triclinic MgTi₂O₄ [P1]
functional: r2SCAN+U
ΔHf: -3.12 eV per atom

La2Pd3CuSi4 [P-4m2]
functional: DFT (r2SCAN)
bulk modulus B0: 125 GPa

monoclinic CuCdAlTe₃ [Cm]
functional: hybrid DFT (HSE06)
theoretical energy band gap: 1.52 eV

triclinic C₁₃H₉N₅O₂ [P-1]
functional: hybrid DFT (HSE06)
theoretical energy band gap: 2.94 eV